Simulation summary

InAl₂NAs₂ (#71) / GGA-PBEsol / bulk elastic modulus: 97 GPa
SrCaAuBi (#216) / BEEF-vdW / direction-averaged hole mass mh (harmonic mean): 0.162 m0 / isotropic shear modulus μ (Hill approximation): 19.14 GPa / VRH-averaged elastic modulus E: 48.49 GPa / stiffness matrix element C11: 77.29 GPa / stiffness matrix element C12: 13.29 GPa
In₂GaPBi₂ (#156) / r²SCAN / electronic density of states near the Fermi level (within about 0.2 eV): 0.095 states/eV per atom
Na₂Te₅ (#12) / mTASK / calculated band gap: 0.6 eV
Mg₃S₂Se (#71) / r2SCAN-L / cell volume per atom: 18 Å3/atom
Ta₃Mo₅ (#229) / r²SCAN / density: 12.91 g cm⁻³ / mean nearest-neighbour distance: 2.775 Å / length of lattice vector a: 6.408 Å / mean distance between the tantalum site and the 8 closest atoms: 2.775 Å
Cu3Co (R-3m) / HSE / net spin moment: 0.5 Bohr magnetons per atom
LiTiRuAs (#216) / optPBE-vdW / cell volume per atom: 14 Å3/atom